Calculated properties

Crystal; Symmetry; Case; Theory; Remark; Result; expt.
InAl3As4; R3m; -; PBE; -; "lattice parameter a 4.131 Å; cell length c 40.54 Å"; -
WMoO6; P4mm; -; HSE03; -; "calculated width of the largest electronic gap close to E_F 0.892 eV; calculated HOMO-LUMO energy gap ΔE_HL 0.892 eV"; -
MgCoO2; Pc; neutral O vacancy (next to 3 Co and 1 Mg), 32-atom cell; PBEsol; -; "mean outward NN displacement Δr around the defect -0.155 Å; maximum host-atom displacement 0.310 Å"; -
NiPtZr2 (010) surface; Amm2, No. 38; 6.7 Å thick film; PBEsol; -; work function 3.63 eV; -
1T-Se2Ti; -; point defect P_Se, 12.5% P-doped; PBE+D3(BJ); -; "lattice parameter a 3.463 Å; cell length c 5.753 Å; mean dopant–neighbour distance over the 3 closest atoms 2.430 Å; relative change in volume per atom -2.876 %"; -
AsIn3P2 (010) surface; Imm2, No. 44; 19.2 Å thick film; HSE06; -; calculated E_gap 1.26 eV; -
SSeSn; P3m1, No. 156; sheet, number of layers: 4; LDA; doubtful; IP 6.36 eV; -
ZrTi2TaVN5; Imm2; -; AM05; doubtful: the cell and its end members may not have kept one structure; enthalpy of mixing ΔH_mix from the Immm end members ZrTi2V2N5 and ZrTi2Ta2N5 -5.796 meV atom⁻¹; -
O3-CrKS2; -; point defect Na_K, 1 out of 7; revTPSS; -; "calculated width of the largest electronic gap close to E_F 1.406 eV; calculated HOMO-LUMO energy gap ΔE_HL 1.406 eV"; -
TiMoS4; P-6m2; Se substituting for S (next to 3 Mo), 1 in 16; r2SCAN+D3(BJ); -; ΔE_sub 0.37 eV; -
orthorhombic tridymite (O2Si); C2221, No. 20; (110)-oriented surface, 4.4 Å thick film; HSE06@PBE; -; E_vac − E_CBM 2.41 eV; O2Si (amorphous): electron affinity = 0.9 eV (298 K)
NbO8Ti2V; P1, No. 1; neutral point defect H_i, supercell size: 36 atoms, reference: pure elements; LDA; -; E_form 0.25 eV; -